Q: What does ωB97X-D3(BJ) give for the gas-phase oxidative addition WCp2 + Cl2 → WCp2Cl2?
A: The W partial charge in the first reactant (Hirshfeld scheme) is 0.20 e, the reactive chlorine–chlorine bond length in the second reactant is 1.98 angstrom, the order of the reacting chlorine-chlorine bond in the second reactant from Mayer analysis is 1.10 and the q$_{Hirshfeld}$(Cl) at the reaction site in reactant 2 is 0 e.